First-principles data

Fe3In4 (C2/m, No. 12) (16 GPa) was studied in r2SCAN, where its computed bandgap equals 0.0 eV.
Fr4AgBr3 (Cmmm, No. 65) was studied in HSE06, where its computed bandgap equals 2.3 eV.